An interstitial carbon atom adjacent to an interstitial hydrogen atom in Si (q = 0, point group C1) was studied in HSE06 at r2SCAN's lattice, where its length of the C–H bond at the defect center in a supercell of 64 lattice sites with single-k-point sampling equals 1.100 angstrom.

HI(a) + Cl(a) → HCl(a) + I(a) on Co(0001) was studied in optB88-vdW//rev-vdW-DF2 (remark: the same calculation in rev-vdW-DF2 missed its lab check), where its reaction barrier referenced to the separately adsorbed reactants equals 0.03 eV.

Within transition-state theory on r2SCAN+rVV10 with PBEsol's prefactor, a single cobalt adatom on Cu(100) whose surface layer is a quarter Mn (remark: not checked against measurements; the added element's arrangement is assumed) is found to have a rate constant k$_{hop}$(25 °C) per path, easiest direction of 6.5 s⁻¹, a rate constant k$_{hop}$(100 °C) per path, easiest direction of 1600 s⁻¹, a rate constant k$_{hop}$(250 °C) per path, easiest direction of 800000 s⁻¹ and a rate constant k$_{hop}$(400 °C) per path, easiest direction of 2.6e+07 s⁻¹.

the gas-phase dissociative electron attachment e⁻ + Fe(NO)2 → Fe(NO)⁻ + NO was studied in r2SCAN-D4//ωB97X-D3(BJ) (remark: not checked against measurements), where its 0 K thermochemical threshold energy equals 1.53 eV.

Within PBEsol (partly with r2SCAN force constants) + T-matrix and Boltzmann transport, Cl on N's site in BN (space group F-43m) (charge +1, 1 unpaired electron, no free-carrier scattering) (remark: the same calculation in r2SCAN missed its lab check on dopants that give free carriers; the defect's scattering is probably a little low; leaves out scattering by the defect's spin or reorientation; rough, as a distortion around the defect is nearly unstable; rough, as it relaxed to another structure than r2SCAN's; that move may be an artifact of one k-point) is found to have a lattice thermal conductivity at 300 K for a defect concentration of 1 × 10¹⁷ cm⁻³ of 865 W/m-K, a lattice thermal conductivity κ$_{L}$ (300 K, 1e18 defects/cm³) of 835 W/m-K, a phononic thermal conductivity at 300 K with 1 × 10¹⁹ defects per cubic centimetre of 681 W/m-K, a lattice thermal conductivity (LTC) with 1 × 10^20 defects/cm^3 at T = 300 K of 321 W/m-K and a lattice thermal conductivity at 300 K for a defect concentration of 1 × 10²¹ cm⁻³ of 86.5 W/m-K.

Within r2SCAN+rVV10//rev-vdW-DF2, SiH$_{3}$N(CH$_{3}$)$_{2}$ on CsCl-structured RuSi(110), mixed Ru/Si termination (remark: the same calculation in rev-vdW-DF2 missed its lab check on binding energies) is found to have an adsorption free energy in the harmonic approximation at 200 °C and 10 Pa of -0.88 eV, an adsorption free energy in the harmonic approximation at 300 °C and 10 Pa of -0.58 eV and an adsorption free energy in the harmonic approximation at 400 °C and 10 Pa of -0.28 eV.

Within LDA on r2SCAN+rVV10 geometries, a zero-bias junction of w-Al$_{0.67}$Sc$_{0.33}$N(0001) with Ti-terminated TiN(111) on both sides (8 cation planes thick, ordered alloy with zigzag chains of the rarer cation, rock-salt TiN strained to fit the film, abrupt single-domain model, with 1/3 N removed for each outermost cation at its top interface, polarized toward the top interface) (remark: not checked against measurements; the electrode is strained by up to 5.6%; includes any change in the interface's reconstruction) is found to have an energy change from the stoichiometric interface (relative to N2 at 0 K, uncorrected) of 3.44 eV per N removed.

gaseous CHFBr (name: bromofluoromethyl radical) was studied in PBE0-D3(BJ)//ωB97X-D3(BJ) (remark: not checked against measurements), where its vertical IP equals 9.13 eV, its vertical electron affinity equals 0.10 eV, its adiabatic electron affinity (EA_a) equals 1.17 eV and its vertical detachment energy of the anion equals 2.40 eV.